DFT results

Al2Ni in P2_1/m, [100]–[010] shear strain: +2.25% by revPBE -> density of electronic states g(E) within roughly 0.2 eV on either side of the Fermi level 0.465 states/eV per atom, total energy per atom referenced to zero strain 0.674 meV/atom, shear stress 0.680 GPa
ZnPbSeTe in R3m by MACE-MPA-0 (machine-learned potential) -> C11 45.12 GPa, C12 24.05 GPa, C13 22.86 GPa, C33 65.04 GPa, C44 -5.42 GPa